Relaxed structures from a DFT study of Ta on Si's site at the Frank partial of vacancy type in Si (Fd-3m)

They can include metastable forms and reference structures, such as a clean host or a free molecule. Learned potentials proposed many of the starting structures, and made any amorphous part.

The defect in the dipole's cell (Si615Ta, net moment 1 μB), relaxed in r2SCAN:
616
Lattice="21.269 -20.057 -2.2998 19.0102 20.057 1.6686 0 0 15.3992" pbc="T T T"
Si 31.858 -7.047 -0.556
Si 34.035 -6.044 -0.589
Si 34.048 -3.649 -0.615
Si 29.59 -3.133 -0.611
Si 36.283 -2.788 -0.626
Si 20.716 -16.524 -0.35
Si 22.999 -13.382 -0.363
Si 23.029 -11.03 -0.366
Si 29.709 -10.591 -0.446
Si 25.256 -10.155 -0.394
Si 25.29 -7.795 -0.393
Si 20.737 -7.296 -0.357
Si 27.479 -6.788 -0.432
Si 20.728 -4.989 -0.35
Si 27.509 -4.41 -0.417
Si 22.928 -4.211 -0.358
Si 18.593 -1.133 -0.362
Si 18.443 -17.279 -0.342
Si 20.745 -14.174 -0.343
Si 16.189 -13.324 -0.306
Si 16.205 -10.962 -0.298
Si 18.485 -10.341 -0.331
Si 18.499 -8.023 -0.337
Si 14.024 -6.884 -0.297
Si 14.039 -4.55 -0.332
Si 16.343 -4.169 -0.344
Si 22.749 -1.932 -0.284
Si 11.773 -9.72 -0.201
Si 11.736 -7.331 -0.169
Si 24.857 -1.11 -0.208
Si 7.38 -6.05 -0.097
Si 7.405 -3.632 -0.051
Si 9.672 -2.883 -0.053
Si 24.831 1.156 -0.108
Si 2.823 -0.381 0.036
Si 27.11 1.385 0.046
Si 7.316 0.443 0.125
Si 9.552 -0.346 0.238
Si 30.735 0.363 1.08
Si 32.969 -0.426 1.19
Si 30.733 -3.881 1.32
Si 32.914 -2.863 1.307
Si 13.179 -1.37 1.275
Si 39.707 -0.383 1.298
Si 37.46 0.393 1.276
Si 30.718 -6.313 1.371
Si 15.456 -1.135 1.435
Si 30.622 2.902 1.368
Si 32.891 3.652 1.363
Si 32.926 6.071 1.403
Si 26.369 -13.253 1.536
Si 26.395 -10.876 1.525
Si 28.573 -9.874 1.485
Si 28.613 -7.484 1.48
Si 24.124 -7.133 1.539
Si 26.311 -3.854 1.532
Si 15.428 1.13 1.534
Si 28.56 7.346 1.482
Si 28.538 9.734 1.508
Si 21.9 10.388 1.53
Si 21.865 -17.289 1.572
Si 24.122 -16.489 1.566
Si 17.323 -14.126 1.61
Si 24.143 -14.125 1.559
Si 19.599 -13.423 1.586
Si 19.627 -11.084 1.589
Si 21.879 -10.313 1.563
Si 15.116 -10.098 1.635
Si 21.898 -7.981 1.563
Si 15.111 -7.753 1.623
Si 17.399 -7.242 1.59
Si 17.419 -4.944 1.582
Si 24.122 -4.805 1.556
Si 19.636 -4.224 1.578
Si 12.971 -3.658 1.591
Si 19.605 -1.918 1.572
Si 21.746 -1.144 1.637
Si 17.536 1.954 1.611
Si 26.271 6.901 1.614
Si 24.165 10.985 1.569
Si 24.121 13.346 1.603
Si 19.53 14.21 1.63
Si 19.56 16.556 1.644
Si 21.842 17.292 1.65
Si 12.845 -10.652 1.707
Si 26.065 -1.568 1.721
Si 21.694 1.156 1.69
Si 17.356 4.233 1.687
Si 23.945 4.191 1.672
Si 12.769 4.422 1.741
Si 26.252 4.567 1.652
Si 19.556 5.021 1.681
Si 19.537 7.332 1.693
Si 14.984 7.807 1.72
Si 21.778 8.061 1.683
Si 14.991 10.168 1.704
Si 17.209 11.048 1.662
Si 17.278 13.399 1.679
Si 8.423 -7.001 1.816
Si 10.666 -6.372 1.781
Si 10.667 -3.952 1.831
Si 23.835 1.921 1.795
Si 12.794 6.801 1.756
Si 10.557 10.604 1.769
Si 3.998 -3.542 1.897
Si 6.264 -2.793 1.891
Si 3.996 2.8 1.941
Si 10.69 3.148 1.933
Si 6.23 3.662 1.933
Si 6.239 6.057 1.909
Si 8.415 7.06 1.878
Si 6.203 -0.383 2.025
Si 27.681 0.135 2.028
Si 3.962 0.405 1.975
Si 10.568 0.682 2.221
Si 29.718 -0.666 2.949
Si 12.603 -0.126 3.143
Si 34.085 0.403 3.14
Si 34.048 -3.65 3.235
Si 29.59 -3.133 3.239
Si 36.283 -2.789 3.224
Si 36.321 -0.395 3.188
Si 31.857 -7.047 3.295
Si 34.035 -6.045 3.262
Si 34.034 2.817 3.27
Si 36.304 3.567 3.258
Si 29.624 3.968 3.335
Si 31.873 7.016 3.345
Si 29.708 -10.592 3.404
Si 27.479 -6.788 3.418
Si 27.509 -4.409 3.432
Si 16.451 -1.899 3.381
Si 29.629 6.388 3.382
Si 18.443 -17.278 3.507
Si 20.716 -16.524 3.499
Si 20.745 -14.174 3.506
Si 22.999 -13.382 3.487
Si 16.189 -13.325 3.544
Si 23.029 -11.03 3.483
Si 18.485 -10.341 3.518
Si 25.256 -10.155 3.455
Si 18.499 -8.023 3.512
Si 25.29 -7.795 3.456
Si 20.737 -7.296 3.493
Si 20.728 -4.989 3.499
Si 14.038 -4.55 3.519
Si 16.343 -4.169 3.506
Si 22.928 -4.211 3.491
Si 18.593 -1.133 3.488
Si 18.541 1.167 3.54
Si 14.215 1.576 3.454
Si 25.184 7.769 3.546
Si 25.195 10.111 3.517
Si 27.465 10.666 3.452
Si 23.003 14.152 3.54
Si 16.205 -10.962 3.552
Si 11.771 -9.72 3.649
Si 14.024 -6.884 3.553
Si 22.749 -1.932 3.565
Si 24.857 -1.111 3.641
Si 20.682 1.943 3.605
Si 27.32 3.673 3.578
Si 13.961 3.858 3.643
Si 20.65 4.25 3.6
Si 16.147 4.802 3.622
Si 22.868 4.971 3.595
Si 16.131 7.122 3.643
Si 22.892 7.271 3.594
Si 18.347 7.971 3.624
Si 18.237 10.294 3.622
Si 13.87 10.888 3.649
Ta 20.647 11.046 3.598
Si 13.904 13.265 3.634
Si 20.704 13.538 3.556
Si 16.132 14.136 3.607
Si 16.157 16.5 3.599
Si 18.416 17.296 3.586
Si 11.735 -7.332 3.681
Si 24.831 1.154 3.739
Si 11.66 7.496 3.694
Si 11.693 9.886 3.688
Si 7.372 -6.054 3.76
Si 7.401 -3.635 3.801
Si 9.669 -2.886 3.799
Si 9.555 6.326 3.802
Si 2.822 -0.389 3.885
Si 0.576 0.39 3.862
Si 27.109 1.385 3.895
Si 7.366 2.877 3.862
Si 9.546 3.895 3.852
Si 7.315 0.441 3.978
Si 9.55 -0.347 4.089
Si 30.735 0.363 4.93
Si 32.969 -0.425 5.04
Si 13.177 -1.371 5.128
Si 39.706 -0.381 5.147
Si 37.459 0.394 5.125
Si 30.718 -6.313 5.221
Si 30.733 -3.881 5.17
Si 32.914 -2.862 5.157
Si 30.622 2.902 5.218
Si 32.891 3.652 5.212
Si 28.573 -9.874 5.336
Si 28.612 -7.483 5.33
Si 15.455 -1.138 5.286
Si 32.926 6.071 5.253
Si 28.56 7.345 5.333
Si 21.865 -17.288 5.421
Si 24.122 -16.489 5.415
Si 24.143 -14.125 5.408
Si 19.599 -13.423 5.435
Si 26.369 -13.253 5.386
Si 19.627 -11.084 5.437
Si 26.395 -10.875 5.375
Si 21.879 -10.313 5.412
Si 21.898 -7.98 5.413
Si 17.4 -7.243 5.44
Si 24.124 -7.132 5.389
Si 17.419 -4.945 5.431
Si 24.122 -4.805 5.406
Si 19.636 -4.225 5.428
Si 26.31 -3.854 5.382
Si 12.969 -3.659 5.443
Si 19.604 -1.919 5.422
Si 15.427 1.127 5.384
Si 28.536 9.733 5.362
Si 17.323 -14.126 5.46
Si 15.116 -10.098 5.485
Si 15.111 -7.754 5.473
Si 21.746 -1.146 5.486
Si 21.693 1.155 5.538
Si 17.535 1.949 5.462
Si 17.354 4.227 5.536
Si 23.946 4.188 5.518
Si 26.252 4.565 5.501
Si 19.555 5.008 5.53
Si 26.271 6.899 5.465
Si 19.542 7.315 5.538
Si 21.794 8.016 5.539
Si 24.153 10.98 5.472
Si 24.109 13.341 5.469
Si 17.264 13.386 5.532
Si 19.523 14.17 5.516
Si 19.563 16.527 5.511
Si 21.841 17.281 5.499
Si 12.845 -10.652 5.557
Si 10.667 -6.373 5.632
Si 26.065 -1.568 5.57
Si 23.836 1.918 5.643
Si 12.766 4.42 5.594
Si 12.789 6.797 5.61
Si 14.974 7.803 5.575
Si 14.969 10.162 5.593
Si 21.902 10.33 5.628
Si 10.557 10.604 5.62
Si 17.178 11.034 5.572
Si 8.424 -7.003 5.669
Si 10.666 -3.954 5.682
Si 6.252 -2.805 5.742
Si 8.415 7.059 5.729
Si 3.981 -3.558 5.751
Si 3.96 0.404 5.823
Si 3.996 2.799 5.79
Si 10.688 3.146 5.785
Si 6.23 3.662 5.783
Si 6.238 6.057 5.759
Si 6.198 -0.391 5.875
Si 27.681 0.135 5.877
Si 10.566 0.681 6.072
Si 29.717 -0.666 6.798
Si 36.321 -0.394 7.039
Si 12.604 -0.12 6.994
Si 34.085 0.404 6.99
Si 31.855 -7.046 7.146
Si 34.033 -6.043 7.114
Si 34.047 -3.648 7.086
Si 29.589 -3.132 7.088
Si 36.282 -2.787 7.075
Si 34.034 2.818 7.12
Si 36.304 3.567 7.107
Si 16.451 -1.901 7.232
Si 29.624 3.968 7.185
Si 29.63 6.387 7.233
Si 31.873 7.016 7.194
Si 20.715 -16.523 7.348
Si 22.999 -13.382 7.336
Si 23.028 -11.029 7.333
Si 29.702 -10.592 7.258
Si 25.254 -10.154 7.305
Si 25.289 -7.794 7.306
Si 20.738 -7.296 7.342
Si 27.478 -6.787 7.267
Si 20.729 -4.989 7.349
Si 27.508 -4.408 7.282
Si 22.928 -4.211 7.341
Si 18.592 -1.136 7.338
Si 14.219 1.583 7.304
Si 27.475 10.664 7.312
Si 18.443 -17.276 7.357
Si 20.744 -14.172 7.355
Si 16.19 -13.325 7.393
Si 16.207 -10.963 7.4
Si 18.487 -10.342 7.367
Si 18.5 -8.023 7.362
Si 14.025 -6.885 7.404
Si 14.039 -4.551 7.369
Si 16.343 -4.171 7.356
Si 22.749 -1.932 7.415
Si 18.54 1.163 7.391
Si 27.321 3.672 7.428
Si 25.181 7.763 7.398
Si 25.21 10.108 7.393
Si 20.686 13.43 7.429
Si 22.964 14.135 7.398
Si 18.414 17.298 7.439
Si 11.776 -9.721 7.502
Si 11.737 -7.333 7.532
Si 24.857 -1.111 7.49
Si 20.681 1.935 7.455
Si 13.969 3.868 7.493
Si 20.65 4.24 7.45
Si 16.158 4.819 7.47
Si 22.873 4.941 7.453
Si 16.151 7.146 7.488
Si 22.894 7.232 7.453
Si 11.655 7.494 7.547
Si 18.378 7.992 7.467
Si 11.676 9.884 7.548
Si 18.387 10.322 7.462
Si 13.845 10.888 7.517
Si 20.644 11.094 7.467
Si 13.9 13.265 7.488
Si 16.129 14.137 7.461
Si 16.155 16.5 7.45
Si 7.365 -6.059 7.608
Si 9.665 -2.889 7.648
Si 24.831 1.154 7.589
Si 7.396 -3.639 7.65
Si 2.822 -0.384 7.736
Si 0.576 0.392 7.711
Si 27.109 1.384 7.745
Si 7.364 2.875 7.712
Si 9.543 3.894 7.703
Si 9.552 6.325 7.654
Si 7.313 0.438 7.826
Si 9.549 -0.349 7.939
Si 30.734 0.364 8.78
Si 32.968 -0.424 8.889
Si 30.731 -3.879 9.02
Si 32.912 -2.861 9.007
Si 13.178 -1.369 8.977
Si 39.705 -0.377 8.996
Si 37.459 0.396 8.975
Si 30.715 -6.311 9.071
Si 15.455 -1.137 9.136
Si 30.622 2.902 9.068
Si 32.891 3.652 9.062
Si 32.926 6.07 9.103
Si 26.368 -13.252 9.236
Si 26.391 -10.875 9.226
Si 28.566 -9.873 9.187
Si 28.61 -7.482 9.18
Si 24.124 -7.132 9.239
Si 26.31 -3.854 9.232
Si 15.428 1.128 9.234
Si 28.56 7.344 9.184
Si 28.542 9.732 9.217
Si 21.865 -17.284 9.27
Si 24.122 -16.487 9.265
Si 17.323 -14.125 9.31
Si 24.142 -14.124 9.259
Si 19.6 -13.423 9.286
Si 19.627 -11.084 9.288
Si 21.879 -10.313 9.263
Si 15.122 -10.099 9.334
Si 21.898 -7.98 9.263
Si 15.113 -7.754 9.322
Si 17.401 -7.243 9.29
Si 17.42 -4.945 9.281
Si 24.122 -4.805 9.256
Si 19.637 -4.225 9.278
Si 12.969 -3.657 9.292
Si 19.605 -1.92 9.272
Si 21.746 -1.148 9.337
Si 17.535 1.95 9.311
Si 26.271 6.897 9.317
Si 24.086 10.975 9.308
Si 24.1 13.337 9.316
Si 12.853 -10.653 9.405
Si 26.064 -1.568 9.421
Si 21.694 1.152 9.39
Si 17.355 4.228 9.385
Si 23.95 4.177 9.377
Si 12.771 4.423 9.442
Si 26.253 4.563 9.353
Si 19.556 5.005 9.378
Si 19.545 7.311 9.386
Si 14.985 7.808 9.421
Si 21.786 8.032 9.369
Si 15.011 10.168 9.42
Si 21.8 10.351 9.367
Si 17.242 11.042 9.39
Si 17.279 13.394 9.379
Si 19.537 14.187 9.354
Si 19.566 16.537 9.36
Si 21.84 17.289 9.351
Si 8.421 -7.003 9.515
Si 10.665 -6.374 9.48
Si 10.666 -3.954 9.531
Si 23.838 1.909 9.498
Si 12.796 6.801 9.457
Si 10.547 10.605 9.477
Si 3.981 -3.554 9.601
Si 6.252 -2.804 9.592
Si 3.996 2.8 9.64
Si 10.69 3.148 9.633
Si 6.23 3.662 9.633
Si 6.237 6.057 9.61
Si 8.413 7.06 9.58
Si 6.198 -0.391 9.725
Si 27.68 0.135 9.728
Si 3.961 0.407 9.673
Si 10.567 0.681 9.921
Si 29.718 -0.666 10.648
Si 12.604 -0.119 10.844
Si 34.084 0.404 10.84
Si 34.047 -3.648 10.934
Si 29.589 -3.132 10.939
Si 36.281 -2.786 10.922
Si 36.32 -0.392 10.887
Si 31.856 -7.046 10.993
Si 34.034 -6.043 10.96
Si 34.034 2.818 10.97
Si 36.304 3.569 10.957
Si 29.625 3.967 11.035
Si 31.874 7.015 11.044
Si 29.705 -10.591 11.102
Si 27.478 -6.787 11.118
Si 27.508 -4.408 11.133
Si 16.452 -1.9 11.081
Si 29.63 6.386 11.083
Si 18.441 -17.275 11.207
Si 20.715 -16.523 11.199
Si 20.744 -14.173 11.206
Si 22.999 -13.382 11.187
Si 16.19 -13.325 11.244
Si 23.028 -11.029 11.184
Si 18.486 -10.342 11.219
Si 25.254 -10.154 11.156
Si 18.5 -8.023 11.212
Si 25.288 -7.794 11.157
Si 20.738 -7.296 11.193
Si 20.729 -4.99 11.199
Si 14.039 -4.549 11.218
Si 16.344 -4.169 11.205
Si 22.928 -4.212 11.192
Si 18.593 -1.134 11.188
Si 18.54 1.165 11.241
Si 14.22 1.584 11.153
Si 25.18 7.768 11.246
Si 25.181 10.112 11.223
Si 27.457 10.665 11.152
Si 22.963 14.139 11.248
Si 16.207 -10.963 11.252
Si 11.78 -9.721 11.343
Si 14.026 -6.883 11.251
Si 22.75 -1.933 11.266
Si 24.858 -1.113 11.344
Si 20.682 1.938 11.305
Si 27.322 3.671 11.279
Si 13.972 3.87 11.342
Si 20.65 4.243 11.3
Si 16.16 4.822 11.32
Si 22.869 4.96 11.296
Si 16.155 7.149 11.337
Si 22.891 7.258 11.29
Si 18.382 7.996 11.314
Si 18.398 10.329 11.309
Si 13.874 10.889 11.35
Si 20.653 11.1 11.276
Si 13.906 13.266 11.334
Si 20.684 13.439 11.273
Si 16.135 14.137 11.308
Si 16.157 16.501 11.298
Si 18.415 17.303 11.286
Si 11.738 -7.332 11.379
Si 24.832 1.152 11.444
Si 11.661 7.496 11.395
Si 11.694 9.887 11.389
Si 7.369 -6.056 11.456
Si 7.398 -3.637 11.5
Si 9.667 -2.887 11.497
Si 9.556 6.327 11.502
Si 2.822 -0.38 11.586
Si 0.576 0.397 11.559
Si 27.11 1.383 11.597
Si 7.366 2.877 11.561
Si 9.546 3.895 11.551
Si 7.314 0.44 11.675
Si 9.55 -0.347 11.788
Si 30.735 0.363 12.63
Si 32.969 -0.425 12.74
Si 13.179 -1.367 12.826
Si 39.704 -0.37 12.843
Si 37.457 0.399 12.824
Si 30.718 -6.313 12.92
Si 30.733 -3.88 12.87
Si 32.914 -2.862 12.856
Si 30.623 2.902 12.918
Si 32.892 3.652 12.912
Si 28.573 -9.873 13.035
Si 28.612 -7.483 13.03
Si 15.457 -1.136 12.985
Si 32.927 6.07 12.953
Si 28.56 7.345 13.032
Si 28.547 9.732 13.05
Si 21.865 -17.287 13.121
Si 24.122 -16.488 13.115
Si 24.143 -14.125 13.108
Si 19.599 -13.423 13.136
Si 26.369 -13.252 13.086
Si 19.627 -11.084 13.139
Si 26.395 -10.875 13.075
Si 21.879 -10.313 13.114
Si 21.898 -7.981 13.113
Si 17.4 -7.242 13.14
Si 24.123 -7.133 13.09
Si 17.419 -4.944 13.131
Si 24.122 -4.805 13.106
Si 19.636 -4.224 13.128
Si 26.311 -3.855 13.083
Si 12.972 -3.656 13.141
Si 19.605 -1.918 13.122
Si 15.429 1.13 13.083
Si 17.323 -14.126 13.161
Si 15.117 -10.098 13.184
Si 15.112 -7.754 13.172
Si 21.746 -1.145 13.187
Si 21.694 1.156 13.241
Si 17.536 1.953 13.161
Si 17.356 4.231 13.235
Si 23.946 4.192 13.223
Si 26.252 4.565 13.202
Si 19.557 5.009 13.228
Si 26.269 6.899 13.165
Si 19.547 7.316 13.235
Si 21.787 8.043 13.217
Si 21.806 10.361 13.175
Si 17.248 11.044 13.239
Si 24.092 10.979 13.153
Si 24.103 13.341 13.162
Si 17.281 13.397 13.23
Si 19.536 14.193 13.2
Si 19.565 16.543 13.207
Si 21.84 17.293 13.201
Si 12.846 -10.652 13.255
Si 10.671 -6.371 13.328
Si 26.066 -1.569 13.273
Si 23.835 1.921 13.347
Si 12.772 4.424 13.291
Si 12.798 6.802 13.306
Si 14.988 7.81 13.269
Si 15.017 10.17 13.268
Si 10.552 10.605 13.316
Si 8.43 -7.001 13.361
Si 10.669 -3.951 13.38
Si 3.984 -3.55 13.449
Si 6.255 -2.801 13.442
Si 8.414 7.06 13.427
Si 3.962 0.408 13.523
Si 3.996 2.801 13.49
Si 10.692 3.149 13.482
Si 6.23 3.663 13.482
Si 6.238 6.058 13.458
Si 6.199 -0.388 13.574
Si 27.681 0.134 13.579
Si 10.569 0.683 13.77
Si 29.719 -0.667 14.499
Si 36.321 -0.394 14.738
Si 12.605 -0.119 14.693
Si 34.085 0.403 14.69
Si 34.034 2.817 14.82
Si 36.304 3.568 14.808
Si 16.452 -1.899 14.931
Si 29.624 3.968 14.884
Si 29.63 6.387 14.932
Si 31.873 7.016 14.894
Si 14.22 1.585 15.003
Si 25.226 10.114 15.046
Si 27.487 10.667 14.987
Si 18.541 1.167 15.09
Si 27.321 3.673 15.128
Si 22.867 4.969 15.149
Si 22.885 7.27 15.146
Si 25.18 7.771 15.095
Si 20.654 11.113 15.083
Si 20.689 13.448 15.114
Si 22.969 14.143 15.094
Si 16.156 16.504 15.146
Si 18.41 17.314 15.128
Si 20.681 1.943 15.156
Si 13.972 3.871 15.192
Si 20.649 4.25 15.152
Si 16.161 4.823 15.17
Si 16.155 7.151 15.187
Si 11.66 7.496 15.242
Si 18.382 7.999 15.163
Si 11.685 9.886 15.233
Si 18.402 10.329 15.158
Si 13.859 10.89 15.187
Si 13.904 13.267 15.181
Si 16.133 14.14 15.157
Si 0.575 0.392 15.411
Si 7.366 2.878 15.41
Si 9.546 3.896 15.4
Si 9.555 6.327 15.351
